DFT results

Ga4P3Sb (space group Cm), (010) surface, 5.9 Å film / DFT-r2SCAN / ionization energy: 5.39 eV
monoclinic ZrVSe4 (space group P2_1), Zr_i⁰ center, 24-atom simulation cell / DFT-PBEsol / near-Fermi-level density of states (DOS, window half-width ≈ 0.4 eV): 0.450 states/eV per atom / spin polarization P close to the Fermi level: 38.43 % / cell spin magnetic moment: 5.786 μ_B / largest local magnetic moment (spin contribution): 1.662 μ_B
trigonal Fe6Co5Pt (space group P-3m1) / DFT-PBEsol / near-Fermi-level density of states (DOS, window half-width ≈ 0.4 eV): 0.942 states/eV per atom / spin polarization P close to the Fermi level: -67.67 % / largest local magnetic moment (spin contribution): 2.794 μ_B
tetragonal AgIn4AlSe8 (space group P-42m), O_i⁰ center, 28-atom simulation cell / PBEsol+D3 / calculated maximum gap around the Fermi energy: 0.371 eV / calculated ε(lowest unoccupied) − ε(highest occupied): 0.371 eV